First-principles data

Ta4AuC2Sb in #187, cell parameters taken from Ta4AuC2As by DFT (PBEsol) → DOS within ~0.2 eV of E_F 0.264 states/eV per atom